DFT results

With r²SCAN, we obtain for intermetallic YIn2 (P6/mmm, No. 191) an imaginary part of the dielectric constant due to interband transitions at 3 eV of 17 and an imaginary part of the dielectric constant due to interband transitions at 5 eV of 5.9.
Calculations on Sr2Pd3PtSb4 (P-4m2) with r²SCAN yield an imaginary part of the dielectric constant due to interband transitions at 3 eV of 6.6 and an imaginary part of the dielectric constant due to interband transitions at 5 eV of 7.6.
With r²SCAN, we obtain for intermetallic LaPd8Ga4 (I4/mmm, No. 139) an imaginary part of the dielectric constant due to interband transitions at 0.5 eV of 98, an imaginary part of the dielectric constant due to interband transitions at 0.75 eV of 50, an imaginary part of the dielectric constant due to interband transitions at 1 eV of 30, an imaginary part of the dielectric constant due to interband transitions at 1.25 eV of 26, an imaginary part of the dielectric constant due to interband transitions at 1.5 eV of 23 and an imaginary part of the dielectric constant due to interband transitions at 2 eV of 18.
With r²SCAN, we obtain for yttrium indium tin nitride (Y4InSnN2) (P-6m2, No. 187) an imaginary part of the dielectric constant due to interband transitions at 0.5 eV of 27, an imaginary part of the dielectric constant due to interband transitions at 0.75 eV of 23, an imaginary part of the dielectric constant due to interband transitions at 1 eV of 33, an imaginary part of the dielectric constant due to interband transitions at 1.25 eV of 26, an imaginary part of the dielectric constant due to interband transitions at 1.5 eV of 16 and an imaginary part of the dielectric constant due to interband transitions at 2 eV of 11.
Calculations on Sc4Rh2Cu (R-3m) with r²SCAN yield an imaginary part of the dielectric constant due to interband transitions at 0.5 eV of 38, an imaginary part of the dielectric constant due to interband transitions at 0.75 eV of 34, an imaginary part of the dielectric constant due to interband transitions at 1 eV of 24, an imaginary part of the dielectric constant due to interband transitions at 1.25 eV of 25, an imaginary part of the dielectric constant due to interband transitions at 1.5 eV of 21 and an imaginary part of the dielectric constant due to interband transitions at 2 eV of 12.
Calculations on intermetallic Mg7Zn2In2 (C2/m, No. 12) with r²SCAN yield an imaginary part of the dielectric constant due to interband transitions at 3 eV of 4.9 and an imaginary part of the dielectric constant due to interband transitions at 5 eV of 0.98.
With r²SCAN, we obtain for intermetallic MgRuIn2 (Cmcm, No. 63) an imaginary part of the dielectric constant due to interband transitions at 0.5 eV of 76, an imaginary part of the dielectric constant due to interband transitions at 0.75 eV of 50, an imaginary part of the dielectric constant due to interband transitions at 1 eV of 39, an imaginary part of the dielectric constant due to interband transitions at 1.25 eV of 30, an imaginary part of the dielectric constant due to interband transitions at 1.5 eV of 22 and an imaginary part of the dielectric constant due to interband transitions at 2 eV of 15.
Calculations on intermetallic YAu2ZnAl2 (P-3m1, No. 164) with r²SCAN yield an imaginary part of the dielectric constant due to interband transitions at 0.5 eV of 43, an imaginary part of the dielectric constant due to interband transitions at 0.75 eV of 36, an imaginary part of the dielectric constant due to interband transitions at 1 eV of 24, an imaginary part of the dielectric constant due to interband transitions at 1.25 eV of 21, an imaginary part of the dielectric constant due to interband transitions at 1.5 eV of 27 and an imaginary part of the dielectric constant due to interband transitions at 2 eV of 15.